Calculated properties

## BaSb₂AlGaO₇ [No. 146]
PBE0 results
remark: doubtful: it includes the strain energy of another functional's geometry
alloy formation enthalpy from the R32 parent compounds BaSb₂Al₂O₇ and BaSb₂Ga₂O₇: -0.074 meV per atom